{"compound": "monoclinic SnGe₃S₂Se₂", "space_group": "Cm, No. 8", "system": "Ge_Sn⁰ center (3-fold site), 32-atom cell, chemical potentials of the pure elements", "method": "rVV10", "formation enthalpy [eV]": 0.4}
{"compound": "monoclinic RuCuAl₆", "space_group": "P2/m, No. 10", "system": "V_Cu⁰ center, 32-atom cell, chemical potentials of the pure elements", "method": "DFT (r2SCAN)", "formation enthalpy [eV]": 0.9}
{"compound": "monoclinic BaSr₂Zn", "space_group": "C2/m, No. 12", "system": "V_Zn⁰ center, 32-atom cell, chemical potentials of the pure elements", "method": "DFT (r2SCAN)", "formation enthalpy [eV]": 0.7}
{"compound": "tetragonal Al₈NP₇", "space_group": "P4̄m2, No. 115", "system": "Oᵢ⁰ center, 64-atom cell, chemical potentials of the pure elements", "method": "r2SCAN+D4", "remark": "doubtful: it includes the strain energy of another functional's geometry", "formation enthalpy [eV]": -2.3}